First-principles data

cubic CsF₃Hg [Pm-3m], on the lattice of CsCdF3
functional: revPBE
theoretical band gap: 0.73 eV